## decomposition of surface-bound CCCHCCHO to surface-bound CCCHCCO and hydrogen adatom on Cu(111)
RPBE//rev-vdW-DF2 results
remark: not checked against measurements
reaction energy (each species adsorbed separately): 0.35 eV

## cyclo[C(CH(CH3)2)CH2CH2C(CH3)CHCH]* → cyclo[C(CH(CH3)2)CHCH2C(CH3)CHCH]* + H* on Ru(10-11)
rev-vdW-DF2 results
remark: not checked against measurements
reaction energy (each species adsorbed separately): -0.67 eV